| Compound | Space group | System | Method | Remark | Result |
|---|---|---|---|---|---|
| monoclinic HfO2 | P21/c | Ca on Hf's site next to interstitial H, net spin 1 μB at charge -2 and 0 μB at charge -3, in a metastable form at charge -2 | HISS + one-dimensional multiphonon theory with HSE06 coupling | one charge is never the lowest (negative U); the pair isn't bound at some charges; depends on where the coupling is taken; such values missed their lab check badly, and real capture can be far faster | σ_n(T = 300 K) for direct multiphonon capture of an electron at a defect of charge -2 3.1e-19 cm² |
| bare (0001) face of beta-Si3N4 | - | F atom (in CHF; bonded to C) of reacted CHF3 (split into CHF (on N) and 2 × F (on Si)), θ = 0.67 nm⁻² | r2SCAN+rVV10 | the surface is metastable, as it has a lower form; other products may be lower | F–C bond length 1.31 Å; height h above the top non-H atom of the adsorbate-free slab 1.9 Å |
| saddle point for the gas-phase Co(CH2CHCH2)(CO)3 + Si2Cl6 → Co(SiCl3)(CO)3 + SiCl3CH2CHCH2 silylation reaction | - | on the singlet potential energy surface | ωB97X-D3(BJ) | - | magnitude of the imaginary vibrational frequency 92 cm-1; cobalt–silicon interatomic distance for the additional bond joining the reactants 2.95 Å; Mayer bond order (MBO) of the additional Co–Si bond linking the reactants 0.13; sum of Hirshfeld atomic charges Σq over the fragment from reactant 1 0.44 e |
| gaseous SnMe3(NiPr2)⁻ | - | doublet, anion of: (diisopropylamido)trimethyltin | ωB97X-D3(BJ) | the ion is at best metastable | net Hirshfeld charge on the Sn atom 0.29 e; Hirshfeld charge q of the least positively charged methyl ligand -0.32 e; most positive Hirshfeld charge of an individual coordinated methyl group -0.25 e; Hirshfeld charge on the diisopropylamide ligand -0.48 e; Hirshfeld spin population ρ_spin(Sn) 0.45; minimum Hirshfeld spin population on a single methyl ligand 0.01 |
| HfZrO4 | No. 7 | Cr replacing Hf, polar orthorhombic phase, Hf and Zr in alternate (001) planes, charge -2, spin 2, about C1 symmetry, nucleus: O with 1 Hf at 2.01 Å, 1 Cr at 2.09 Å and 1 Zr at 2.11 Å, 2.09 Å from the atom with the most spin | DD-PBE0 on HSE06 geometries | - | a_iso(¹⁷O) 1.53 MHz; anisotropic part b of the ¹⁷O hyperfine interaction (A∥ = a_iso + 2b) 0.39 MHz; ¹⁷O quadrupolar coupling constant C_Q 1.70 MHz; ∫(ρ↑ − ρ↓) dV over the atom's Voronoi cell 0.024 electrons |
| h-BN | P63/mmc | N on B's site next to interstitial H, at the measured lattice, charge 0, spin 1/2, about Cs symmetry, nucleus: N with 1 H at 1.00 Å and 2 B at 1.42 Å, 2.41 Å from the atom with the most spin | HSE06 hybrid DFT | - | smallest-magnitude principal value of the ¹⁴N hyperfine tensor 0.03 MHz; ¹⁴N HFC principal value A_ii (second largest in magnitude) 0.09 MHz; largest-magnitude principal value of the ¹⁴N hyperfine tensor 4.97 MHz; core spin-polarisation contribution to the ¹⁴N Fermi contact term -1.27 MHz |
| Nb-substituted 2H-MoTe2 (P63/mmc, 12.5% of the Mo sublattice, 1.6×10²¹ dopants/cm³) | - | ordered uncharged dopants in a bulk layered crystal, r2SCAN+rVV10-optimized lattice of the undoped material, spin-orbit effects ignored | LAK on r2SCAN+rVV10 geometries | not checked against measurements; the band is ill-defined at some k-points; the mass is rough, as the band is strongly mixed | doped-to-undoped band velocity ratio at the Fermi surface, corrected for supercell band folding 0.92 |
| wurtzite GaN | - | Cd replacing Ga paired with Ge replacing Ga, lowest-energy configuration for each charge state | HSEsol | not checked against measurements | (+/0) donor level above the valence band 0.12 eV; linear pressure coefficient of ε(+1/0) − E_VBM -2 meV/GPa; shift per unit pressure of the (+1/0) trap depth measured from the conduction band edge, E_C − E_T 39 meV/GPa |
| GaSb | F-43m | under a constant hydrostatic tension of 2 GPa, in shear on (111) along [11-2], other stresses relaxed, stress and strain counted from the hydrostatic state | r2SCAN meta-GGA | - | true shear stress at a shear strain of 42% 4.22 GPa; true shear stress at a shear strain of 45.5% 4.16 GPa |
| uncovered (111) face of iridium | - | band of the antisymmetric deformation of CH3 bonded to Ir (mixed with the umbrella of CH3 bonded to N; antisymmetric deformation of CH3 bonded to Si; 2 modes per cell) at the reacting site after the step SiMe3* → SiMe2* + Me* (earlier: SiMe3(NMe2) dissociates at its bond to NMe2), supercell cross-section 1.0 nm² | rev-vdW-DF2 | not checked against measurements; the product may have lower forms | infrared band strength per cell for out-of-plane polarisation 1.3 km/mol |
| CHCCCH adsorbed on the Al/Ru-terminated RuAl(110) surface | - | - | rev-vdW-DF2 | - | change in zero-point energy upon adsorption 0.04 eV; q_Bader(ads) -1.44 e; change in work function due to adsorption of one adsorbate per 1.01 nm² -0.15 eV; highest unscaled harmonic adsorbate frequency ω_max 2978 cm-1 |
| amorphous In-Ga oxide (In:Ga = 2:1) | - | In atom (bonded to 5 O; to 6 O without the defect; 3.88 Å from the defect) at an O vacancy holding one H (charge +1; as H on metal; the missing O was bonded to 2 In and 2 Ga; nearest metals Ga at 2.0 Å, In at 2.0 Å, In at 2.2 Å, Ga at 2.5 Å and Ga at 3.7 Å) | LAK on r2SCAN geometries | such values missed their lab check, which had only other elements; a learned potential made the glass | ¹¹⁵In NMR quadrupolar coupling parameter C_Q 338 MHz |